Computed values

With HSE06+SOC, we obtain for the interface of GaAs with AlP0.25As0.75 grown on AlP0.25As0.75(001) a conduction band lineup (AlP0.25As0.75 measured from GaAs) of -0.0696 eV, a valence band lineup (GaAs measured from AlP0.25As0.75) of 0.713 eV, a calculated band gap of GaAs of 1.34 eV and a calculated band gap of AlP0.25As0.75 of 1.99 eV.
With HSE06+SOC, we obtain for GaAs/AlAs0.375P0.625 on GaAs(001) a conduction band lineup (AlAs0.375P0.625 measured from GaAs) of -0.186 eV, a valence band lineup (GaAs measured from AlAs0.375P0.625) of 0.778 eV, a calculated band gap of GaAs of 1.30 eV and a calculated band gap of AlAs0.375P0.625 of 1.90 eV.
Calculations on the interface of Sr0.5Pb0.5Zr0.75Hf0.25O3 with YInO3 grown on YInO3(001) with a dielectric-dependent hybrid+SOC (remark: this method failed a lab check: barrier for electrons) yield a conduction band lineup (YInO3 measured from Sr0.5Pb0.5Zr0.75Hf0.25O3) of 0.339 eV.
With a dielectric-dependent hybrid+SOC, we obtain for β-In0.5Ga1.5O3/β-Al0.25In0.25Ga1.5O3 on β-In0.5Ga1.5O3(010) a conduction band lineup (β-Al0.25In0.25Ga1.5O3 measured from β-In0.5Ga1.5O3) of 0.362 eV, a calculated band gap of β-In0.5Ga1.5O3 of 4.40 eV and a calculated band gap of β-Al0.25In0.25Ga1.5O3 of 4.74 eV.
Calculations on the interface of Ga0.75In0.25Sb with Al0.9375In0.0625Sb grown on InAs(001) with HSE06+SOC yield a conduction band lineup (Al0.9375In0.0625Sb measured from Ga0.75In0.25Sb) of 0.495 eV, a valence band lineup (Ga0.75In0.25Sb measured from Al0.9375In0.0625Sb) of 0.459 eV, a calculated band gap of Ga0.75In0.25Sb of 0.411 eV and a calculated band gap of Al0.9375In0.0625Sb of 1.37 eV.
Calculations on the interface of Si with Ge0.59375Si0.40625 grown on Si0.75Ge0.25(001) with HSE06+SOC yield a conduction band lineup (Ge0.59375Si0.40625 measured from Si) of 0.368 eV, a valence band lineup (Si measured from Ge0.59375Si0.40625) of -0.495 eV, a calculated band gap of Si of 0.961 eV and a calculated band gap of Ge0.59375Si0.40625 of 0.834 eV.
With a dielectric-dependent hybrid+SOC, we obtain for β-Al0.25In0.25Ga1.5O3/β-Al0.5Ga1.5O3 on β-Al0.5Ga1.5O3(−201) a conduction band lineup (β-Al0.5Ga1.5O3 measured from β-Al0.25In0.25Ga1.5O3) of 0.296 eV, a calculated band gap of β-Al0.25In0.25Ga1.5O3 of 5.12 eV and a calculated band gap of β-Al0.5Ga1.5O3 of 5.55 eV.
Calculations on the interface of In0.4375Al0.4375Ga0.125P with GaP0.625As0.375 grown on GaAs(001) with HSE06+SOC yield a conduction band lineup (GaP0.625As0.375 measured from In0.4375Al0.4375Ga0.125P) of 0.0727 eV, a valence band lineup (In0.4375Al0.4375Ga0.125P measured from GaP0.625As0.375) of -0.555 eV, a calculated band gap of In0.4375Al0.4375Ga0.125P of 2.16 eV and a calculated band gap of GaP0.625As0.375 of 1.68 eV.